DFT results

formula  space group  system  theory  calculated band gap [eV]  measured
Pb2TiSnO6  Fm-3m  +2% uniaxial strain along [110]  r2SCAN+rVV10  2.87  -
cubic Pb₂MgWO₆  -  -  HSE06  3.57  -
Ti3CoPd2Ge3  Amm2  +0.5% uniaxial strain along [100]  AM05  0.00  -
CoNi3Si8  Cmmm  +6.75% shear strain between [100] and [001]  PBE  0.00  -
Ba₂LaTaO₆  #12  -  TPSS  3.77  -
HfZrGe₂O₈  #6  -  HSE06  5.65  -
zinc-blende AlAs  F-43m  -  HSE06  2.13  band gap = 2.16 eV (298 K)
double perovskite Ba₂ZnWO₆  -  +2.4% [110] uniaxial strain  HSE06@PBE  4.77  -
SnGe2SiO8  Cmm2  -  HSEsol  3.62  -
In₃GaSe₃S  #156  biaxial ε∥ = +1.2%, (0001) plane  HSE06@PBE  0.76  -
MgZnO2  Pmn21  -2.4% uniaxial strain along [001], other dimensions held  HSE06  3.44  Mg0.5Zn0.5O (alloy): band gap = 4.5 eV (film, metastable solid solution)
CdHgPBr  #25  uniaxial ε_[010] = +1.5%, ε⊥ = 0  PBE+D3(BJ)  0.88  -